DFT results

Task: estimate the r²SCAN+D3(BJ) result for the point defect Si<sub>C</sub> in Y<sub>2</sub>CI<sub>2</sub> (R-3m, #166) (1/7 substitution).
Answer: substitution energy -0.06 eV

Q: What does DFT-PBEsol give for the point defect Y<sub>Ca</sub> (next to 4 Ca and 12 Pd) in BaCa<sub>3</sub>Pd<sub>8</sub> (P3m1, #156) (1/9 substitution)?
A: The substitution energy is -0.43 eV.

Q: What does MS-B86bl give for the point defect B<sub>P</sub> (next to 3 Mo and 3 W) in TaW<sub>2</sub>MoP<sub>4</sub> (P3m1, #156) (1/16 substitution) (remark: doubtful: it includes the strain energy of another functional's geometry)?
A: The substitution energy is 0.56 eV.

Task: estimate the r²SCAN+rVV10+SOC result for the point defect S<sub>As</sub> (site 3 of 4) in Ga<sub>6</sub>Al<sub>2</sub>As<sub>7</sub>Sb (Pmm2, #25) (1/14 substitution) (remark: doubtful: it includes the strain energy of another functional's geometry).
Answer: substitution energy 0.44 eV

Q: What does SCAN give for the point defect Ru<sub>Si</sub> in alpha-FeSi<sub>2</sub> (1/16 substitution) (remark: doubtful: it includes the strain energy of another functional's geometry)?
A: The substitution energy is 1.11 eV.

Q: What does r²SCAN+rVV10 give for the point defect Mn<sub>Ti</sub> in TiRu<sub>3</sub>RhAl<sub>3</sub> (P4mm, #99) (1/4 substitution) (remark: doubtful: it includes the strain energy of another functional's geometry)?
A: The substitution energy is 1.42 eV.

Task: estimate the MACE-MPA-0 (machine-learned potential) result for the point defect Li<sub>Ni</sub> in Fe<sub>2</sub>NiB<sub>2</sub> (P4/mbm, #127) (1/8 substitution).
Answer: substitution energy 0.26 eV

Task: estimate the DFT-r2SCAN result for the point defect Li<sub>Zn</sub> in FeZn<sub>2</sub>Al<sub>6</sub> (P31m, #157) (1/12 substitution).
Answer: substitution energy 0.32 eV

Task: estimate the DFT-PBEsol result for the point defect Sb<sub>Sn</sub> (site 3 of 3) in Mg<sub>6</sub>Sn<sub>5</sub>Bi (C2/m, #12) (1/10 substitution).
Answer: substitution energy 0.03 eV

Q: What does DFT-PBEsol give for the point defect Mg<sub>Ti</sub> in ScHf<sub>2</sub>Zr<sub>4</sub>Ti (P4/mmm, #123) (1/4 substitution)?
A: The substitution energy is -0.08 eV.

Q: What does DFT-HSE06 give for the point defect As<sub>Te</sub> (2-fold site) in a sheet of GeTe (1/16 substitution) (remark: doubtful)?
A: The substitution energy is 1.01 eV.

Q: What does MACE-MPA-0 (machine-learned potential) give for Pb substituting for As in SrRh2As2 (I4/mmm) (1 in 10)?
A: The substitution energy is 1.08 eV.

Task: estimate the DFT-r2SCAN result for Ni substituting for Si (4-fold site) in ScPt2Si2 (P4/nmm) (1 in 16) (remark: doubtful).
Answer: substitution energy 0.55 eV

Task: estimate the DFT-PBEsol result for the point defect Sc<sub>Sn</sub> in fluorite-type PtSn<sub>2</sub> (Fm-3m, #225) (1/16 substitution) (remark: doubtful).
Answer: substitution energy -1.74 eV

Q: What does DFT-PBEsol give for Mn substituting for Co in CoPdP (P4/nmm) (1 in 8)?
A: The substitution energy is 0.37 eV.

Task: estimate the DFT-HSE06 result for the point defect P<sub>Se</sub> in Ga<sub>2</sub>Se<sub>2</sub>Te (I4<sub>1</sub>md, #109) (1/12 substitution).
Answer: substitution energy 2.03 eV

Task: estimate the rVV10 result for the point defect Br<sub>Te</sub> (site 3 of 3) in Pt<sub>5</sub>Se<sub>7</sub>Te<sub>3</sub> (P1, #1) (1/6 substitution).
Answer: substitution energy 0.21 eV

Q: What does vdW-DF2 give for the point defect Ni<sub>Fe</sub> in Nb<sub>2</sub>Fe<sub>3</sub>Co (R-3m, #166) (1/12 substitution) (remark: doubtful: it includes the strain energy of another functional's geometry)?
A: The substitution energy is -0.26 eV.

Task: estimate the DFT-PBEsol result for the point defect Pt<sub>Ge</sub> in Mn<sub>3</sub>Ge (Pm-3m, #221) (1/8 substitution).
Answer: substitution energy 0.06 eV

Q: What does DFT-r2SCAN give for the point defect Mn<sub>Al</sub> in sapphire (Al<sub>2</sub>O<sub>3</sub>) (1/16 substitution)?
A: The substitution energy is 3.83 eV.

Task: estimate the r²SCAN+SOC result for the point defect Br<sub>S</sub> in Y<sub>4</sub>SeS<sub>2</sub> (R-3m, #166) (1/8 substitution).
Answer: substitution energy 2.41 eV

Task: estimate the rVV10 result for Sb substituting for W (site 3 of 3) in W3MoS2Te6 (Pmm2) (1 in 6) (remark: doubtful).
Answer: substitution energy 2.24 eV

Q: What does r²SCAN+SOC give for the point defect S<sub>P</sub> in HfZrAsP (P-6m2, #187) (1/8 substitution) (remark: doubtful: it includes the strain energy of another functional's geometry)?
A: The substitution energy is -0.11 eV.

Task: estimate the DFT-r2SCAN result for Hg substituting for Al in Nb3Mo3PtAl (R3) (1 in 4).
Answer: substitution energy 1.74 eV